Computed values

HSE06+SOC predicts that electrons in the conduction band of trigonal Mg2P2Zn (space group P3m1, no. 156) has a Seebeck coefficient S at T = 600 K and doping concentration 1e+18 cm⁻³ of -582 μV K⁻¹, a Seebeck coefficient S at T = 600 K and doping concentration 1e+19 cm⁻³ of -385 μV K⁻¹, a Seebeck coefficient S at T = 600 K and doping concentration 1e+20 cm⁻³ of -200 μV K⁻¹ and a Seebeck coefficient S at T = 600 K and doping concentration 1e+21 cm⁻³ of -78 μV K⁻¹. r²SCAN+U predicts that rhombohedral CrF3 (space group R-3c, no. 167) (at a temperature of 600 K) has a cubic-to-harmonic force ratio in percent at classical thermal displacements of 24, a four-phonon percentage of the total scattering rate of heat-carrying phonons of 12 and a coherences' conductivity κC as a percentage of total lattice thermal conductivity of 7. r²SCAN+U predicts that monoclinic MnO4P (space group C2/c, no. 15) has a Mn root mean square displacement (1D RMSD) at 0 K of 0.040 angstrom, a P root mean square displacement (1D RMSD) at 0 K of 0.038 angstrom and an O root mean square displacement (1D RMSD) at 0 K of 0.055 angstrom. r²SCAN+SOC gives valence-band holes in monoclinic Ba2Cu2HfS5 (space group C2/m, no. 12) (remark: The undoped crystal's own electrons and holes change the coefficient by 10 μV/K or more up to 10¹⁹ per cm³ at 600 K and up to 10²⁰ at 900 K, and the second set's often at heavier doping and lower temperature too. Those values, of which some even have their sign reversed, hang on the gap, and on giving electrons and holes the same relaxation time. r2SCAN usually makes a gap too narrow. HSE06 gives these bands a gap of 1.07 eV) a maximum power factor divided by relaxation time at 300 K with a Seebeck coefficient magnitude of at least 100 μV/K of 3.9 ×10¹⁰ W/(m K² s). r²SCAN+SOC predicts that electrons in Cs2LiVO4 (space group Cmc21) (remark: The electrons are so heavy that they may hop rather than move in bands, which the calculation assumes) has a largest ratio of power factor to scattering time at 300 K of 7.1 ×10¹⁰ W/(m K² s), a largest ratio of power factor to scattering time at 600 K of 6.6 ×10¹⁰ W/(m K² s) and a largest ratio of power factor to scattering time at 900 K of 5.4 ×10¹⁰ W/(m K² s). r²SCAN predicts that monoclinic CdMg5S6 (space group C2/m, no. 12) has an average on-site harmonic force constant for magnesium of 73 N/m, an average on-site harmonic force constant for cadmium of 83 N/m and an average on-site harmonic force constant for sulfur of 103 N/m. r²SCAN gives tetragonal HgNa2O2 (space group I4/mmm, no. 139) a Na root mean square displacement (1D RMSD) at 0 K of 0.063 angstrom, a Hg root mean square displacement (1D RMSD) at 0 K of 0.036 angstrom and an O root mean square displacement (1D RMSD) at 0 K of 0.063 angstrom. r²SCAN predicts that monoclinic N3ScW (space group P21/m, no. 11) has a Sc root mean square displacement (1D RMSD) at 298 K of 0.069 angstrom, a W root mean square displacement (1D RMSD) at 298 K of 0.057 angstrom and a N root mean square displacement (1D RMSD) at 298 K of 0.078 angstrom. r²SCAN+U gives triclinic Ca2Mo3O8 (space group P-1, no. 2) a F_vib(50 K) of 66 meV/atom, a F_vib(100 K) of 64 meV/atom, a F_vib(200 K) of 56 meV/atom, a F_vib(298 K) of 40 meV/atom, a F_vib(600 K) of -44 meV/atom and a F_vib(1000 K) of -211 meV/atom. r²SCAN gives orthorhombic Al2Ca5P6 (space group Pbam, no. 55) a static εr of 15.6. r²SCAN gives tetragonal H4PtRb2 (space group P42/mnm, no. 136) a u_rms of Rb along c at 298 K of 0.178 angstrom, an rms displacement of Rb perpendicular to c at 298 K of 0.166 angstrom, a u_rms of Pt along c at 298 K of 0.152 angstrom, an rms displacement of Pt perpendicular to c at 298 K of 0.141 angstrom, a u_rms of H along c at 298 K of 0.202 angstrom and an rms displacement of H perpendicular to c at 298 K of 0.222 angstrom. HSE06+SOC gives orthorhombic BiGaSe3 (space group Ama2, no. 40) an undoped electrical conductivity over relaxation time along the a axis at 900 K of 0.00095 ×10¹⁸ per Ω m s, an intrinsic b-axis conductivity per unit relaxation time (σb/τ) at T = 900 K of 0.00074 ×10¹⁸ per Ω m s and a σcc/τ at zero doping and T = 900 K of 0.00027 ×10¹⁸ per Ω m s.